Compound	Symmetry	System	Theory	Remark	Result
monoclinic Bi<sub>6</sub>MgO<sub>8</sub>(SO<sub>4</sub>)<sub>2</sub>	C2, No. 5	F incorporated on the O sublattice, site 2b at 0 0.28 0.5	r²SCAN with HSE06 band edges	-	zero-phonon line (ZPL) for hole capture at q = 0 3.66 eV; d<sub>FC</sub> (hole capture, initial charge state 0) 1.39 eV; average phonon energy ⟨ħω⟩ for hole trapping at a defect of charge 0 42 meV; lower-bound Huang-Rhys factor for capture of a hole by the defect with charge 0 33.2; classical NMP hole-capture barrier (initial charge state 0) 0.92 eV; PL band maximum ħω_max for radiative capture of a VBM hole in charge state 0 2.26 eV
YMn4Al8	I4/mmm	(110)-oriented surface, 2 Mn termination above 2 Al and, on the other side, 2 Al termination above 2 Al and YMn2	r2SCAN	-	average surface energy 1.76 J m-2; mean direction-averaged surface stress (tensile positive) 0.7 N/m
Ti5C4N	Immm	(010) surface, ending in Ti5C4N over Ti5C4N	r2SCAN	-	tensile surface stress τ averaged over in-plane directions 3.6 N/m
zinc-blende AlAs	F-43m	As on Al's site	DD-RSH-CAM	-	zero-phonon line (ZPL) for hole capture at q = 0 1.28 eV; d<sub>FC</sub> (hole capture, initial charge state 0) 0.20 eV; average phonon energy ⟨ħω⟩ for hole trapping at a defect of charge 0 38 meV; lower-bound Huang-Rhys factor for capture of a hole by the defect with charge 0 5.2; classical NMP hole-capture barrier (initial charge state 0) 1.49 eV; PL band maximum ħω_max for radiative capture of a VBM hole in charge state 0 1.08 eV
monoclinic ordered Hf<sub>0.5</sub>Zr<sub>0.5</sub>O<sub>2</sub>	Pc, No. 7	Y–Ti defect pair (Y<sub>Hf</sub>–Ti<sub>Hf</sub>), an ordered alloy	HSE06	the host may rearrange around Ti_Hf–Y_Hf(+1); shallow levels aren't counted	most positive stable charge state 1 e
alpha-quartz SiO<sub>2</sub>	-	Cu–S defect pair (Cu<sub>i</sub>–S<sub>O</sub>)	PBE0	S_O–Cu_i(+2) is lower with its parts further apart	double donor level (+1/+2) above E<sub>v</sub> 1.70 eV
GaAs	-	vacancy–Sn defect pair (V<sub>As</sub>–Sn<sub>Ga</sub>)	HSE06	Sn_Ga–v_As(-1) can rearrange into a lower defect; Sn_Ga–v_As can rearrange into a lower defect; v_As can rearrange into a lower defect	binding energy E<sub>b</sub> (n-type limit, E<sub>F</sub> = E<sub>c</sub>, positive = bound) 1.43 eV
wurtzite-derived Mg<sub>2</sub>SbN<sub>3</sub>	Cmc2<sub>1</sub>, No. 36	N self-interstitial	r²SCAN with HSE06 band edges	further charges may be stable	triple donor level (+2/+3) above E<sub>v</sub> 0.62 eV; triple donor level (+2/+3) below E<sub>c</sub> 2.08 eV; double donor level (+1/+2) above E<sub>v</sub> 0.73 eV; double donor level (+1/+2) below E<sub>c</sub> 1.97 eV; acceptor level (−1/0) above E<sub>v</sub> 2.43 eV; acceptor level (−1/0) below E<sub>c</sub> 0.27 eV
tetragonal RhIr<sub>3</sub>	I4/mmm, No. 139	(101) slab, terminated by Ir over Ir and Ir	r2SCAN	-	workfunction 5.02 eV
T2-MgAl<sub>2</sub>C<sub>2</sub>	-	C self-interstitial	r²SCAN with HSE06 band edges	-	0–0 transition energy for electron capture starting from charge state +1 1.44 eV; relaxation energy E<sub>rel</sub> (electron capture, initial charge +1) 0.48 eV; emission maximum assuming radiative electron capture by a center of charge +1 0.96 eV; FWHM at room temperature of the luminescence from electron capture by a centre of charge +1 0.49 eV
monoclinic Ti<sub>7</sub>P<sub>4</sub>	C2/m, No. 12	(100) slab, terminated by Ti over Ti and TiP	r2SCAN	-	γ<sub>surf</sub> 2.14 J m-2
scheelite-type LuVO<sub>4</sub>	I4<sub>1</sub>/a, No. 88	-	r2SCAN	-	V–O nearest-neighbor distance 1.72 Å; Lu–O nearest-neighbor distance 2.30 Å